TiVCo₄Sn₂ (P4/mmm) / WC (remark: doubtful: it includes the strain energy of another functional's geometry) / energy of mixing from VCo2Sn and TiCo2Sn in the Fm-3m structure: 0.175 meV/atom